Relaxed structures from a DFT study of the reaction N-Ta(NH2)2(NMe2)2* + NH3 → N-Ta(NH2)3(NMe2)* + HNMe2 (co-reactant's ligand exchange; following N-H* + Ta(NMe2)5 → N-Ta(NMe2)4* + HNMe2 and then N-Ta(NMe2)4* + NH3 → N-Ta(NH2)(NMe2)3* + HNMe2 and then N-Ta(NH2)(NMe2)3* + NH3 → N-Ta(NH2)2(NMe2)2* + HNMe2; the grafted Ta is bonded to one NH of the surface) on β-Si3N4(0001) with 6.0 NH2 and 6.0 NH per nm²

They can include metastable forms, forms that only their symmetry keeps from distorting, and reference structures, such as a clean host or a free molecule. Many lattices were held, and may come from another functional. Learned potentials proposed many of the starting structures, and made any amorphous part.

A slab (4 C, 63 H, 74 N, 45 Si and 1 Ta atoms), relaxed in r2SCAN+rVV10 with the first 60 atoms held:
187
Lattice="13.1581 0 0 -6.5791 11.3953 0 0 0 27.5" pbc="T T F"
H 10.907 0.976 6
H 6.859 1.361 6
H 1.971 1.461 6
H 4.328 4.775 6
H 0.28 5.159 6
H 8.55 5.26 6
H -2.251 8.573 6
H 6.859 8.958 6
H 1.971 9.058 6
H 4.546 1.866 6.36
H -0.657 2.727 6.36
H 9.268 3.005 6.359
H -2.033 5.664 6.36
H 5.922 6.525 6.36
H 2.69 6.803 6.359
H 4.546 9.463 6.36
H -0.657 10.323 6.36
H -3.89 10.602 6.359
N 8.772 0 7.197
Si 10.487 0.212 7.197
Si 7.731 1.378 7.197
Si 1.52 2.207 7.197
N -0.203 2.392 7.197
N 4.609 2.426 7.197
N 8.752 2.779 7.197
N 2.193 3.798 7.197
Si 3.908 4.011 7.197
Si 1.152 5.177 7.197
Si 8.099 6.006 7.197
N -1.97 6.225 7.197
N 6.376 6.19 7.197
N 2.173 6.577 7.197
N -4.386 7.597 7.197
Si -2.672 7.809 7.197
Si 7.731 8.975 7.197
Si 1.52 9.804 7.197
N -0.203 9.989 7.197
N 4.609 10.023 7.197
N -4.406 10.375 7.197
N 4.386 0 8.649
N 10.985 1.02 8.649
N 1.97 1.372 8.649
N 6.782 1.406 8.649
Si 5.059 1.591 8.649
Si -1.152 2.42 8.649
Si 9.251 3.586 8.649
N -2.193 3.798 8.649
N 4.406 4.818 8.649
N 0.203 5.205 8.649
N 8.549 5.171 8.649
Si -1.52 5.39 8.649
Si 5.427 6.218 8.649
Si 2.672 7.384 8.649
N 4.386 7.597 8.649
N -2.173 8.617 8.649
N 1.97 8.969 8.649
N 6.782 9.003 8.649
Si 5.059 9.188 8.649
Si -1.152 10.017 8.649
Si -3.908 11.183 8.649
Si 10.49 0.198 10.101
Si 7.738 1.389 10.103
Si 1.504 2.209 10.1
N -0.219 2.387 10.093
N 4.617 2.414 10.094
N 8.761 2.79 10.089
N 2.193 3.799 10.129
Si 3.914 3.997 10.1
Si 1.163 5.192 10.097
Si 8.083 6.006 10.101
N -1.963 6.213 10.091
N 6.358 6.19 10.096
N 2.181 6.596 10.101
N 8.768 7.598 10.13
Si -2.67 7.797 10.098
Si 7.735 8.988 10.101
Si 1.508 9.802 10.115
N -0.219 9.986 10.098
N 4.614 10.006 10.096
N -4.402 10.389 10.094
N 2.192 11.392 10.126
Si 9.254 3.602 11.546
N 0.218 5.222 11.545
Si -1.501 5.376 11.544
Si -1.174 10.009 11.548
Si -3.913 11.202 11.55
N 4.381 0.006 11.639
N 10.991 0.991 11.554
N 1.948 1.376 11.554
N 6.798 1.429 11.556
Si 5.083 1.589 11.555
Si -1.165 2.396 11.554
N -2.186 3.792 11.632
N 4.407 4.801 11.556
N 8.535 5.176 11.551
Si 5.413 6.205 11.557
Si 2.658 7.406 11.569
N -2.181 8.602 11.554
N 1.942 8.977 11.589
N 6.793 9.02 11.558
Si 5.069 9.182 11.558
N 4.381 7.594 11.657
N -0.16 2.41 12.935
N 4.55 2.449 12.935
N 8.767 2.735 12.922
N -2.018 6.236 12.922
N 6.423 6.215 12.937
N -0.183 10.016 12.927
N 4.542 10.042 12.939
N -4.393 10.316 12.933
Si 10.459 0.229 13.022
Si 7.732 1.385 13.032
Si 1.532 2.208 13.013
Si 3.892 4.022 13.014
Si 1.135 5.156 13.009
Si 8.118 5.998 13.018
N 2.169 6.528 12.962
Si -2.682 7.803 13.004
Si 7.731 8.956 13.012
Si 1.504 9.819 13.063
N 8.755 0.002 13.156
N 2.188 3.798 13.177
N 8.773 7.592 13.182
H 4.129 1.817 13.617
H 9.506 2.701 13.625
H -0.51 3.08 13.622
H -2.425 5.603 13.611
H 2.951 6.428 13.613
H 6.085 6.894 13.621
H 4.165 9.403 13.636
H -3.649 10.303 13.628
H -0.641 10.417 13.737
N 10.899 1.116 14.427
N 2.096 1.37 14.422
N 4.329 4.932 14.422
N 0.114 5.047 14.395
N 8.676 5.17 14.428
H 1.757 7.997 14.41
N 6.733 8.904 14.42
N 6.869 1.531 14.508
H 6.107 2.199 14.47
N -2.181 8.625 14.459
H 6.079 9.666 14.545
H 1.753 0.427 14.55
H 11.88 1.295 14.589
H 8.366 4.218 14.574
H 5.312 5.131 14.555
H -0.516 5.818 14.573
H -1.178 8.552 14.613
N 1.843 9.008 14.566
H 6.547 0.666 14.942
H 0.625 4.801 15.231
H 10.416 0.765 15.252
H 2.011 1.907 15.276
H 3.898 4.607 15.277
H 8.623 5.712 15.28
H -2.655 8.219 15.261
H 7.222 8.692 15.279
H 4.276 9.602 15.777
H -1.204 10.074 15.912
H 8.36 0.839 16.098
N -0.348 10.508 16.248
N 8.819 0.045 16.543
H 1.887 6.524 16.519
Ta 1.47 9.559 16.466
H 5.003 8.202 16.587
C 4.424 9.126 16.746
H -0.599 11.361 16.733
H 0.296 5.826 16.91
N 0.416 7.91 17.134
H 9.491 0.375 17.227
C 1.028 6.596 17.191
N 3.149 8.846 17.373
H 5.042 9.808 17.359
H -1.501 7.107 17.499
H -1.327 8.849 17.822
C -0.818 7.885 17.881
H 1.37 6.337 18.208
H 3.944 7.35 18.624
C 3.343 8.272 18.677
N 1 10.265 18.831
H 0.7 11.23 18.756
H -0.657 7.64 18.95
H 2.388 8.017 19.141
H 0.275 9.742 19.311
H 3.888 8.955 19.357
H 1.832 10.251 19.413

A slab (4 C, 63 H, 74 N, 45 Si and 1 Ta atoms), relaxed in r2SCAN+rVV10 with the first 60 atoms held:
187
Lattice="13.1581 0 0 -6.5791 11.3953 0 0 0 27.5" pbc="T T F"
H 10.907 0.976 6
H 6.859 1.361 6
H 1.971 1.461 6
H 4.328 4.775 6
H 0.28 5.159 6
H 8.55 5.26 6
H -2.251 8.573 6
H 6.859 8.958 6
H 1.971 9.058 6
H 4.546 1.866 6.36
H -0.657 2.727 6.36
H 9.268 3.005 6.359
H -2.033 5.664 6.36
H 5.922 6.525 6.36
H 2.69 6.803 6.359
H 4.546 9.463 6.36
H -0.657 10.323 6.36
H -3.89 10.602 6.359
N 8.772 0 7.197
Si 10.487 0.212 7.197
Si 7.731 1.378 7.197
Si 1.52 2.207 7.197
N -0.203 2.392 7.197
N 4.609 2.426 7.197
N 8.752 2.779 7.197
N 2.193 3.798 7.197
Si 3.908 4.011 7.197
Si 1.152 5.177 7.197
Si 8.099 6.006 7.197
N -1.97 6.225 7.197
N 6.376 6.19 7.197
N 2.173 6.577 7.197
N -4.386 7.597 7.197
Si -2.672 7.809 7.197
Si 7.731 8.975 7.197
Si 1.52 9.804 7.197
N -0.203 9.989 7.197
N 4.609 10.023 7.197
N -4.406 10.375 7.197
N 4.386 0 8.649
N 10.985 1.02 8.649
N 1.97 1.372 8.649
N 6.782 1.406 8.649
Si 5.059 1.591 8.649
Si -1.152 2.42 8.649
Si 9.251 3.586 8.649
N -2.193 3.798 8.649
N 4.406 4.818 8.649
N 0.203 5.205 8.649
N 8.549 5.171 8.649
Si -1.52 5.39 8.649
Si 5.427 6.218 8.649
Si 2.672 7.384 8.649
N 4.386 7.597 8.649
N -2.173 8.617 8.649
N 1.97 8.969 8.649
N 6.782 9.003 8.649
Si 5.059 9.188 8.649
Si -1.152 10.017 8.649
Si -3.908 11.183 8.649
Si 10.491 0.2 10.104
Si 7.738 1.39 10.103
Si 1.504 2.208 10.1
N -0.22 2.388 10.095
N 4.617 2.413 10.093
N 8.762 2.791 10.091
N 2.193 3.798 10.129
Si 3.914 3.997 10.1
Si 1.161 5.19 10.098
Si 8.085 6.006 10.101
N -1.963 6.213 10.093
N 6.359 6.19 10.095
N 2.183 6.592 10.096
N 8.77 7.598 10.132
Si -2.667 7.798 10.101
Si 7.737 8.988 10.101
Si 1.507 9.802 10.11
N -0.218 9.987 10.095
N 4.615 10.007 10.097
N -4.4 10.389 10.092
N 2.192 11.392 10.133
N 0.216 5.221 11.547
Si -1.169 10.009 11.549
Si -3.91 11.201 11.549
N 4.384 0.004 11.639
N 10.988 0.996 11.561
N 1.949 1.374 11.553
N 6.798 1.428 11.556
Si 5.082 1.587 11.554
Si -1.166 2.401 11.556
Si 9.252 3.6 11.55
N -2.188 3.797 11.641
N 4.412 4.798 11.556
N 8.535 5.175 11.553
Si -1.504 5.383 11.551
Si 5.417 6.205 11.557
Si 2.664 7.4 11.56
N -2.171 8.602 11.555
N 1.939 8.969 11.576
N 6.794 9.02 11.557
Si 5.072 9.183 11.559
N 4.384 7.594 11.655
N -0.161 2.412 12.937
N 4.545 2.441 12.935
N 8.768 2.72 12.923
N -2.014 6.249 12.932
N 6.427 6.222 12.937
N 2.183 6.509 12.949
N -0.173 10.025 12.931
N 4.547 10.044 12.939
N -4.393 10.323 12.932
Si 10.465 0.229 13.031
Si 7.726 1.371 13.032
Si 1.53 2.203 13.014
Si 3.894 4.017 13.012
Si 1.138 5.147 13.008
Si 8.123 6.007 13.016
Si -2.675 7.822 13.018
Si 7.734 8.963 13.013
Si 1.516 9.811 13.047
N 2.19 3.791 13.175
N -4.38 7.598 13.181
N 2.182 11.389 13.183
H 4.084 1.808 13.592
H 9.507 2.691 13.625
H -0.504 3.089 13.621
H -2.429 5.616 13.617
H 2.975 6.391 13.588
H 6.091 6.905 13.617
H 4.176 9.414 13.646
H -3.639 10.287 13.618
H -0.579 10.596 13.667
H 1.787 7.907 14.246
N 10.913 1.103 14.45
N 2.101 1.372 14.421
N 4.329 4.935 14.412
N 0.118 5.054 14.394
N 8.679 5.173 14.423
N -2.217 8.7 14.444
N 6.742 8.913 14.422
N 6.817 1.458 14.475
H 5.958 1.99 14.473
H 5.311 5.14 14.542
N 1.899 8.907 14.479
H 1.778 0.422 14.553
H 11.902 1.29 14.553
H 8.358 4.224 14.566
H -0.528 5.815 14.553
H -1.221 8.79 14.614
H 6.095 9.676 14.569
H 6.811 0.661 15.11
H 0.601 4.802 15.245
H 10.537 0.642 15.279
H 2.026 1.907 15.277
H 3.898 4.621 15.272
H 8.608 5.711 15.278
H -2.677 8.35 15.277
H 7.234 8.678 15.275
H 4.395 8.151 15.418
H 8.13 2.27 15.95
H 9.673 2.708 16.247
Ta 1.776 9.275 16.427
C 4.502 7.979 16.49
H -0.649 10.511 16.543
H 1.331 6.35 16.588
H 4.945 6.98 16.622
N 0.342 10.722 16.6
N 8.807 2.432 16.703
H 5.23 8.714 16.881
N 2.96 10.814 16.949
H 9.247 0.395 17.043
H -0.404 6.186 16.953
H 7.046 0.176 17.139
H 8.484 3.231 17.239
N 3.226 8.076 17.166
C 0.544 6.636 17.287
N 0.429 8.081 17.371
H 3.813 10.665 17.477
H -1.581 8.028 18.026
H 0.783 6.192 18.268
C -0.596 8.415 18.339
H -0.669 9.493 18.475
C 3.359 7.719 18.561
H 3.735 6.691 18.674
H 2.397 7.798 19.072
H 4.073 8.38 19.081
H -0.381 7.96 19.32

A slab (4 C, 60 H, 73 N, 45 Si and 1 Ta atoms), relaxed in r2SCAN+rVV10 with the first 60 atoms held:
183
Lattice="13.1581 0 0 -6.5791 11.3953 0 0 0 27.5" pbc="T T F"
H 10.907 0.976 6
H 6.859 1.361 6
H 1.971 1.461 6
H 4.328 4.775 6
H 0.28 5.159 6
H 8.55 5.26 6
H -2.251 8.573 6
H 6.859 8.958 6
H 1.971 9.058 6
H 4.546 1.866 6.36
H -0.657 2.727 6.36
H 9.268 3.005 6.359
H -2.033 5.664 6.36
H 5.922 6.525 6.36
H 2.69 6.803 6.359
H 4.546 9.463 6.36
H -0.657 10.323 6.36
H -3.89 10.602 6.359
N 8.772 0 7.197
Si 10.487 0.212 7.197
Si 7.731 1.378 7.197
Si 1.52 2.207 7.197
N -0.203 2.392 7.197
N 4.609 2.426 7.197
N 8.752 2.779 7.197
N 2.193 3.798 7.197
Si 3.908 4.011 7.197
Si 1.152 5.177 7.197
Si 8.099 6.006 7.197
N -1.97 6.225 7.197
N 6.376 6.19 7.197
N 2.173 6.577 7.197
N -4.386 7.597 7.197
Si -2.672 7.809 7.197
Si 7.731 8.975 7.197
Si 1.52 9.804 7.197
N -0.203 9.989 7.197
N 4.609 10.023 7.197
N -4.406 10.375 7.197
N 4.386 0 8.649
N 10.985 1.02 8.649
N 1.97 1.372 8.649
N 6.782 1.406 8.649
Si 5.059 1.591 8.649
Si -1.152 2.42 8.649
Si 9.251 3.586 8.649
N -2.193 3.798 8.649
N 4.406 4.818 8.649
N 0.203 5.205 8.649
N 8.549 5.171 8.649
Si -1.52 5.39 8.649
Si 5.427 6.218 8.649
Si 2.672 7.384 8.649
N 4.386 7.597 8.649
N -2.173 8.617 8.649
N 1.97 8.969 8.649
N 6.782 9.003 8.649
Si 5.059 9.188 8.649
Si -1.152 10.017 8.649
Si -3.908 11.183 8.649
Si 10.493 0.2 10.102
Si 7.74 1.389 10.1
Si 1.505 2.209 10.101
N -0.22 2.393 10.095
N 4.616 2.414 10.093
N 8.761 2.792 10.094
N 2.193 3.8 10.131
Si 3.914 3.998 10.101
Si 1.159 5.189 10.101
Si 8.086 6.007 10.101
N -1.961 6.212 10.095
N 6.361 6.19 10.095
N 2.184 6.589 10.095
N -4.386 7.598 10.131
Si -2.665 7.798 10.102
Si 7.737 8.987 10.101
Si 1.505 9.803 10.104
N -0.219 9.989 10.093
N 4.616 10.007 10.097
N -4.402 10.39 10.093
N 2.193 11.393 10.129
Si -1.168 10.009 11.55
N 4.382 0.002 11.637
N 10.993 0.998 11.556
N 1.951 1.378 11.554
N 6.794 1.421 11.552
Si 5.076 1.584 11.552
Si -1.163 2.406 11.559
Si 9.249 3.603 11.555
N -2.19 3.8 11.649
N 4.416 4.796 11.557
N 0.218 5.223 11.557
N 8.533 5.176 11.555
Si -1.503 5.388 11.559
Si 5.42 6.204 11.557
Si 2.669 7.4 11.554
N -2.168 8.601 11.554
N 1.944 8.967 11.562
N 6.794 9.017 11.557
Si 5.074 9.183 11.559
Si -3.914 11.201 11.551
N 4.388 7.594 11.651
N -0.157 2.414 12.94
N 4.573 2.44 12.941
N 8.758 2.726 12.934
N 6.426 6.221 12.939
N -2.011 6.258 12.941
N 2.198 6.511 12.945
N -0.166 10.035 12.926
N 4.56 10.047 12.942
N -4.403 10.328 12.934
Si 10.474 0.228 13.022
Si 7.726 1.365 13.011
Si 1.537 2.205 13.019
Si 3.906 4.009 13.014
Si 1.149 5.151 13.016
Si 8.122 6.011 13.018
Si -2.675 7.833 13.023
Si 7.729 8.966 13.014
Si 1.523 9.816 13.023
N 8.769 0 13.158
N 2.201 3.792 13.175
N -4.383 7.601 13.178
H 4.154 1.808 13.624
H 9.521 2.664 13.611
H -0.502 3.077 13.635
H -2.439 5.626 13.621
H 2.998 6.387 13.571
H 6.089 6.906 13.618
H -3.638 10.271 13.608
H -0.525 10.674 13.633
H 4.191 9.42 13.655
H 1.816 7.926 14.223
N 10.879 1.127 14.432
N 2.107 1.377 14.426
N 4.346 4.916 14.417
N 0.149 5.088 14.421
N 8.688 5.179 14.421
N -2.268 8.744 14.428
N 1.947 8.927 14.443
N 6.737 8.908 14.432
N 6.762 1.319 14.454
H 5.326 5.133 14.541
H -0.53 5.83 14.525
H 1.799 0.422 14.555
H 11.851 1.317 14.63
H 6.117 2.092 14.57
H 8.396 4.22 14.551
H 6.084 9.667 14.577
H -1.315 8.999 14.653
H 10.358 0.821 15.249
H 7.369 1.229 15.265
H 2.029 1.911 15.282
H 3.924 4.592 15.278
H 0.664 4.948 15.281
H 8.644 5.708 15.281
H -2.775 8.484 15.263
H 7.253 8.705 15.279
H 3.448 7.148 15.759
H -0.301 10.951 15.936
H 5.124 7.635 15.975
H -0.545 7.495 16.174
Ta 1.849 9.337 16.377
C 4.155 7.55 16.488
N -0.014 10.136 16.475
N 2.46 11.209 16.886
N 3.717 8.837 17.009
H 9.985 0.029 17.174
C -0.197 7.23 17.173
H 8.402 0.483 17.297
H -0.176 6.133 17.254
H 4.252 6.801 17.294
H -0.638 10.03 17.266
N 1.122 7.783 17.435
H 5.641 9.553 17.504
H -0.946 7.592 17.899
C 4.667 9.331 17.972
H 4.304 10.236 18.462
H 1.688 6.204 18.719
C 1.619 7.303 18.71
H 4.864 8.588 18.764
H 2.607 7.716 18.916
H 0.949 7.587 19.537

A slab (4 C, 60 H, 73 N, 45 Si and 1 Ta atoms), relaxed in r2SCAN+rVV10 with the first 60 atoms held:
183
Lattice="13.1581 0 0 -6.5791 11.3953 0 0 0 27.5" pbc="T T F"
H 10.907 0.976 6
H 6.859 1.361 6
H 1.971 1.461 6
H 4.328 4.775 6
H 0.28 5.159 6
H 8.55 5.26 6
H -2.251 8.573 6
H 6.859 8.958 6
H 1.971 9.058 6
H 4.546 1.866 6.36
H -0.657 2.727 6.36
H 9.268 3.005 6.359
H -2.033 5.664 6.36
H 5.922 6.525 6.36
H 2.69 6.803 6.359
H 4.546 9.463 6.36
H -0.657 10.323 6.36
H -3.89 10.602 6.359
N 8.772 0 7.197
Si 10.487 0.212 7.197
Si 7.731 1.378 7.197
Si 1.52 2.207 7.197
N -0.203 2.392 7.197
N 4.609 2.426 7.197
N 8.752 2.779 7.197
N 2.193 3.798 7.197
Si 3.908 4.011 7.197
Si 1.152 5.177 7.197
Si 8.099 6.006 7.197
N -1.97 6.225 7.197
N 6.376 6.19 7.197
N 2.173 6.577 7.197
N -4.386 7.597 7.197
Si -2.672 7.809 7.197
Si 7.731 8.975 7.197
Si 1.52 9.804 7.197
N -0.203 9.989 7.197
N 4.609 10.023 7.197
N -4.406 10.375 7.197
N 4.386 0 8.649
N 10.985 1.02 8.649
N 1.97 1.372 8.649
N 6.782 1.406 8.649
Si 5.059 1.591 8.649
Si -1.152 2.42 8.649
Si 9.251 3.586 8.649
N -2.193 3.798 8.649
N 4.406 4.818 8.649
N 0.203 5.205 8.649
N 8.549 5.171 8.649
Si -1.52 5.39 8.649
Si 5.427 6.218 8.649
Si 2.672 7.384 8.649
N 4.386 7.597 8.649
N -2.173 8.617 8.649
N 1.97 8.969 8.649
N 6.782 9.003 8.649
Si 5.059 9.188 8.649
Si -1.152 10.017 8.649
Si -3.908 11.183 8.649
Si 10.491 0.2 10.103
Si 7.737 1.39 10.106
Si 1.504 2.208 10.101
N -0.22 2.388 10.095
N 4.618 2.413 10.095
N 8.761 2.791 10.09
N 2.193 3.798 10.131
Si 3.914 3.996 10.1
Si 1.161 5.189 10.099
Si 8.085 6.006 10.101
N -1.962 6.213 10.092
N 6.359 6.19 10.095
N 2.183 6.592 10.097
N 8.769 7.598 10.131
Si -2.668 7.797 10.099
Si 7.737 8.988 10.101
Si 1.507 9.804 10.107
N -0.219 9.987 10.095
N 4.615 10.008 10.096
N -4.401 10.39 10.094
N 2.192 11.393 10.13
Si 9.252 3.601 11.548
Si -1.502 5.38 11.549
Si -1.174 10.009 11.546
N 4.382 0.005 11.641
N 10.988 0.995 11.559
N 1.947 1.376 11.556
N 6.8 1.427 11.561
Si 5.084 1.589 11.557
Si -1.166 2.399 11.558
N -2.187 3.796 11.637
N 4.409 4.801 11.556
N 0.218 5.224 11.552
N 8.535 5.176 11.552
Si 5.417 6.205 11.556
Si 2.666 7.402 11.559
N -2.178 8.602 11.553
N 1.943 8.971 11.571
N 6.795 9.02 11.558
Si 5.073 9.184 11.557
Si -3.912 11.203 11.552
N 4.386 7.595 11.653
N -0.162 2.412 12.94
N 4.549 2.447 12.936
N 8.766 2.729 12.921
N -2.017 6.243 12.928
N 6.425 6.219 12.936
N -0.176 10.016 12.926
N 4.545 10.047 12.936
N -4.393 10.319 12.934
Si 10.46 0.231 13.029
Si 7.728 1.383 13.044
Si 1.53 2.208 13.017
Si 3.893 4.02 13.014
Si 1.138 5.157 13.015
Si 8.119 6 13.019
N 2.185 6.519 12.952
Si -2.682 7.812 13.009
Si 7.733 8.959 13.014
Si 1.514 9.818 13.032
N 2.189 3.798 13.179
N -4.385 7.594 13.184
N 2.176 11.393 13.171
H 4.118 1.814 13.612
H 9.497 2.709 13.633
H -0.514 3.075 13.632
H -2.427 5.609 13.615
H 2.979 6.4 13.589
H 6.087 6.899 13.619
H 4.183 9.413 13.644
H -3.646 10.297 13.627
H -0.602 10.521 13.696
H 1.787 7.925 14.267
N 10.887 1.11 14.444
N 2.099 1.375 14.425
N 4.333 4.936 14.416
N 0.132 5.082 14.413
N 8.676 5.167 14.425
N -2.197 8.665 14.447
N 6.734 8.914 14.422
N 6.858 1.503 14.51
H 6.055 2.119 14.501
H 5.318 5.134 14.538
N 1.888 8.93 14.484
H 1.764 0.43 14.56
H 11.866 1.293 14.615
H 8.358 4.218 14.574
H -0.515 5.843 14.568
H -1.191 8.676 14.583
H 6.103 9.694 14.556
H 6.668 0.655 15.039
H 10.403 0.761 15.268
H 2.023 1.915 15.279
H 3.919 4.6 15.277
H 0.639 4.86 15.26
H 8.64 5.708 15.279
H -2.638 8.262 15.268
H 7.225 8.69 15.278
H 4.408 8.677 15.679
H -1.071 10.117 16.11
Ta 1.561 9.405 16.376
N -0.164 10.501 16.358
H 8.439 0.707 16.579
H 1.822 6.45 16.655
C 4.48 8.752 16.765
N 2.33 11.228 16.794
H -0.305 11.315 16.944
H 5.016 9.687 17.011
H 5.103 7.915 17.115
H 0.221 5.858 17.162
N 0.461 7.948 17.271
C 1.006 6.602 17.366
N 3.165 8.697 17.368
H 3.091 11.388 17.441
H -1.496 7.33 17.765
C -0.722 8.04 18.101
H -1.133 9.048 18.079
H 1.396 6.392 18.376
C 3.244 8.595 18.808
H 3.82 7.708 19.113
H -0.498 7.783 19.15
H 2.242 8.525 19.242
H 3.744 9.472 19.253

A slab (2 C, 56 H, 73 N, 45 Si and 1 Ta atoms), relaxed in r2SCAN+rVV10 with the first 60 atoms held:
177
Lattice="13.1581 0 0 -6.5791 11.3953 0 0 0 27.5" pbc="T T F"
H 10.907 0.976 6
H 6.859 1.361 6
H 1.971 1.461 6
H 4.328 4.775 6
H 0.28 5.159 6
H 8.55 5.26 6
H -2.251 8.573 6
H 6.859 8.958 6
H 1.971 9.058 6
H 4.546 1.866 6.36
H -0.657 2.727 6.36
H 9.268 3.005 6.359
H -2.033 5.664 6.36
H 5.922 6.525 6.36
H 2.69 6.803 6.359
H 4.546 9.463 6.36
H -0.657 10.323 6.36
H -3.89 10.602 6.359
N 8.772 0 7.197
Si 10.487 0.212 7.197
Si 7.731 1.378 7.197
Si 1.52 2.207 7.197
N -0.203 2.392 7.197
N 4.609 2.426 7.197
N 8.752 2.779 7.197
N 2.193 3.798 7.197
Si 3.908 4.011 7.197
Si 1.152 5.177 7.197
Si 8.099 6.006 7.197
N -1.97 6.225 7.197
N 6.376 6.19 7.197
N 2.173 6.577 7.197
N -4.386 7.597 7.197
Si -2.672 7.809 7.197
Si 7.731 8.975 7.197
Si 1.52 9.804 7.197
N -0.203 9.989 7.197
N 4.609 10.023 7.197
N -4.406 10.375 7.197
N 4.386 0 8.649
N 10.985 1.02 8.649
N 1.97 1.372 8.649
N 6.782 1.406 8.649
Si 5.059 1.591 8.649
Si -1.152 2.42 8.649
Si 9.251 3.586 8.649
N -2.193 3.798 8.649
N 4.406 4.818 8.649
N 0.203 5.205 8.649
N 8.549 5.171 8.649
Si -1.52 5.39 8.649
Si 5.427 6.218 8.649
Si 2.672 7.384 8.649
N 4.386 7.597 8.649
N -2.173 8.617 8.649
N 1.97 8.969 8.649
N 6.782 9.003 8.649
Si 5.059 9.188 8.649
Si -1.152 10.017 8.649
Si -3.908 11.183 8.649
N 8.772 -0.001 10.128
Si 10.493 0.2 10.102
Si 7.739 1.39 10.101
Si 1.505 2.208 10.102
N -0.219 2.393 10.095
N 4.616 2.413 10.094
N 8.76 2.792 10.094
N 2.193 3.799 10.132
Si 3.914 3.998 10.101
Si 1.159 5.189 10.102
Si 8.086 6.007 10.101
N -1.961 6.212 10.095
N 6.36 6.19 10.094
N 2.183 6.589 10.095
N -4.386 7.598 10.13
Si -2.665 7.797 10.102
Si 7.738 8.988 10.101
Si 1.506 9.804 10.101
N -0.218 9.988 10.093
N 4.616 10.008 10.097
N -4.401 10.39 10.094
N 4.384 -0.001 11.642
N 10.993 1.001 11.554
N 1.951 1.378 11.556
N 6.793 1.421 11.553
Si 5.075 1.584 11.553
Si -1.163 2.408 11.559
Si 9.247 3.603 11.556
N -2.192 3.8 11.648
N 4.414 4.798 11.556
N 0.217 5.222 11.558
N 8.533 5.177 11.555
Si -1.505 5.387 11.557
Si 5.42 6.204 11.557
Si 2.671 7.4 11.553
N -2.169 8.6 11.555
N 1.952 8.971 11.556
N 6.795 9.018 11.556
Si 5.076 9.185 11.558
Si -1.166 10.005 11.552
Si -3.913 11.2 11.554
N 4.389 7.596 11.653
N -0.158 2.418 12.941
N 4.569 2.443 12.941
N 8.751 2.73 12.937
N 6.426 6.219 12.939
N -2.012 6.256 12.938
N 2.193 6.516 12.944
N -0.159 10.021 12.927
N 4.563 10.053 12.94
N -4.404 10.327 12.938
Si 10.477 0.234 13.021
Si 7.723 1.366 13.013
Si 1.535 2.208 13.02
Si 3.902 4.012 13.014
Si 1.145 5.157 13.02
Si 8.122 6.011 13.018
Si -2.675 7.829 13.024
Si 7.727 8.964 13.016
Si 1.533 9.822 13.012
N 8.773 0.005 13.156
N 2.197 3.797 13.177
N -4.384 7.601 13.177
H 4.149 1.811 13.624
H 9.514 2.67 13.614
H -0.505 3.08 13.636
H -2.424 5.624 13.627
H 2.989 6.397 13.577
H 6.09 6.905 13.618
H -3.641 10.275 13.614
H -0.522 10.658 13.634
H 4.203 9.426 13.656
H 1.791 7.946 14.243
N 10.877 1.133 14.432
N 2.103 1.379 14.427
N 4.344 4.921 14.415
N 0.151 5.109 14.433
N 8.686 5.18 14.423
N -2.261 8.727 14.437
N 1.975 8.944 14.437
N 6.732 8.895 14.429
N 6.754 1.297 14.45
H 5.325 5.13 14.546
H -0.509 5.871 14.533
H 1.791 0.426 14.556
H 11.847 1.326 14.634
H 6.103 2.062 14.582
H 8.388 4.223 14.556
H 6.081 9.652 14.59
H -1.296 8.914 14.681
H 10.351 0.837 15.249
H 7.345 1.175 15.269
H 2.023 1.914 15.282
H 3.907 4.614 15.275
H 0.682 4.996 15.288
H 8.638 5.713 15.281
H -2.782 8.456 15.261
H 7.238 8.665 15.275
H 3.882 7.386 15.48
H -0.383 10.8 15.916
Ta 1.853 9.359 16.36
C 4.214 7.543 16.508
H 5.313 7.579 16.495
N -0.042 10.051 16.516
N 2.451 11.225 16.909
H 3.919 6.653 17.095
N 3.659 8.762 17.068
H 9.98 0.019 17.207
H 8.403 0.504 17.328
H -0.642 9.984 17.328
N 1.139 7.79 17.391
H 0.153 7.581 17.48
H 1.683 7.196 18.003
H 5.303 9.103 18.341
C 4.207 9.006 18.382
H 3.789 9.917 18.816
H 3.989 8.175 19.076
